crystal	symmetry	functional	ΔHf [eV atom⁻¹]	lab value
2H-TaSe2	P63/mmc	rev-vdW-DF2	-0.81	-
KH2AsO4	Fdd2	r2SCAN	-1.47	KH2AsO4 (I-42d): formation enthalpy -1186.2 kJ/mol (298 K)